At the hybrid DFT (HSE06) level, the (010) face of orthorhombic GeMnNi (5.4-Å-thick slab) shows a magnetic moment per atom of 1.40 μ_B/atom.

According to DFT (r2SCAN), the (001) surface of Cr2Pd6Ni (space group Fmmm) (11.6 Å film) (remark: not the ground state) has a magnetic moment per atom of 0.91 μ_B/atom.

According to optPBE-vdW, the (110) face of Co<sub>2</sub>PtCu<sub>2</sub> intermetallic (space group Immm, orthorhombic) (6.3-Å-thick slab) has a magnetic moment per atom of 0.71 μ_B/atom.

According to DFT-PBEsol, the (100) surface of NbNiSi2 (space group P4/nmm) (5.3 Å film) has a magnetic moment per atom of 0.00 μ_B/atom.

At the BLYP level, the (0001) surface of Nb2Co3Zn2 (space group R-3m) (6.3 Å film) shows a magnetic moment per atom of 0.00 μ_B/atom.

At the SOGGA level, the (11-20) face of Ru<sub>2</sub>CoAl<sub>3</sub> intermetallic (space group P-3m1, trigonal) (10.4-Å-thick slab) shows a magnetic moment per atom of 0.10 μ_B/atom.

At the HSE12s level, MoCo2Ni (space group I-4m2) shows a magnetic moment per atom of 0.91 μ_B/atom.

At the DFT (r2SCAN) level, the (11-20) surface of Co4Pt2Cu (space group R-3m) (6.5 Å film) shows a magnetic moment per atom of 1.23 μ_B/atom.

At the DFT-PBEsol level, the (11-20) surface of NiCu3 (space group R-3m) (3.7 Å film) shows a magnetic moment per atom of 0.13 μ_B/atom.

According to hybrid DFT (HSE06), a (100) film of LuFe4Ge2 (about 10 Å thick, with Pb for the outermost Ge) has a magnetic moment per atom of 1.56 μ_B/atom.

According to N12, a 2D sheet of CrPd<sub>2</sub>O<sub>6</sub> (chromium palladium oxide) (space group C2/m, monoclinic) (1L) has a magnetic moment per atom of 0.22 μ_B/atom.

At the DFT (r2SCAN) level, the (10-10) face of Fe<sub>6</sub>Ge<sub>2</sub>Si (space group P-62m, hexagonal) (16.7-Å-thick slab) shows a magnetic moment per atom of 1.54 μ_B/atom.

At the DFT-PBEsol level, the (11-20) surface of PtNi2Cu3 (space group P3m1) (5.2 Å film) shows a magnetic moment per atom of 0.18 μ_B/atom.

At the hybrid DFT (HSE06) level, the (110) face of Co<sub>4</sub>ZnGa<sub>3</sub> intermetallic (space group P4/mmm, tetragonal) (6.0-Å-thick slab) shows a magnetic moment per atom of 0.84 μ_B/atom.

At the hybrid DFT (HSE06) level, RhNi<sub>4</sub> intermetallic (space group I4/mmm, tetragonal) (remark: doubtful: the run may have ended in a false, metastable or unconverged electronic or spin state) shows a magnetic moment per atom of 0.92 μ_B/atom.

According to revTPSS, HfTiNbMn<sub>3</sub> intermetallic (space group I4/mmm, tetragonal) has a magnetic moment per atom of 0.23 μ_B/atom.